Simulation summary

PrAu9Zn3 (C2/m)
functional: DFT (r2SCAN)
bulk modulus B0: 122 GPa

orthorhombic CaZr₃O (No. 63)
functional: DFT (r2SCAN)
bulk modulus B0: 73 GPa

β-tantalum (No. 136)
functional: DFT (PBEsol)
bulk modulus B0: 207 GPa
experimental value: Ta (Im-3m): bulk modulus = 200 GPa (300 K)

triclinic Na₂Cu₅Si₄O₁₄ (No. 2)
functional: DFT (r2SCAN)
bulk modulus B0: 62 GPa

rhombohedral Th₂SbP (No. 166)
functional: DFT (r2SCAN)
bulk modulus B0: 97 GPa

tetragonal KSrTa₂O₆ (No. 123)
functional: DFT (PBEsol)
bulk modulus B0: 202 GPa

tetragonal AgCd₂GaTe₄ (No. 82)
functional: r²SCAN+rVV10
bulk modulus B0: 46 GPa

rhombohedral BiSiTe₃ (No. 148)
functional: r²SCAN+rVV10
bulk modulus B0: 23 GPa

M-type lutetium tantalate
functional: DFT (r2SCAN)
bulk modulus B0: 174 GPa

tetragonal Co₈Sn (No. 139)
functional: DFT (r2SCAN)
bulk modulus B0: 181 GPa

orthorhombic Y₂AsS (No. 62)
functional: DFT (r2SCAN)
bulk modulus B0: 84 GPa

trigonal Pr₂LuBi₃ (No. 164)
functional: r²SCAN+rVV10
bulk modulus B0: 58 GPa